DFT results

cubic gallium arsenide, Si$_{Ga}$–O$_{As}$ complex, charge +1, spin 1/2, about C1 symmetry, nucleus: Ga with 4 As at 2.45 to 2.46 Å, 4.08 Å from the atom with the most spin / hybrid DFT (HSE06) (remark: this charge is never the stable one; the isotropic part lacks core polarization) / smallest-magnitude principal value of the ⁶⁹Ga hyperfine tensor: 102 MHz / gallium-69 hyperfine parameter along the principal axis of second-strongest coupling: 104 MHz / principal value of A(⁶⁹Ga) with the greatest magnitude: 119 MHz